Calculated properties

Formula	System	Method	Remark	ΔE relative to the polar phase [meV per 8-atom cell]
an NbOI2-type monolayer of NbOI2	in a form with no polar shift, on its own relaxed lattice	PBEsol	not checked against measurements	0.19
1L-NbOCl₂ in the NbOI₂-type phase	nonpolar phase at the polar phase's lattice constants, under -4% biaxial strain	r2SCAN	not checked against measurements; it has no polar well	0.0
an NbOI2-type monolayer of NbOBr2	at -2% strain along the halogen-bridged axis with the other axis held, in a form with the cell's two metals shifted opposite ways, on the polar form's lattice	r2SCAN	not checked against measurements	10.32